gamma-germanium nitride (Fd-3m, cubic); rMS-RPBEl; volume 10 Å^3/atom
CsH2I (Pmmn, orthorhombic); PBEsol+D3 (remark: doubtful); hole eff. mass (directional harmonic avg.) 1.476 mₑ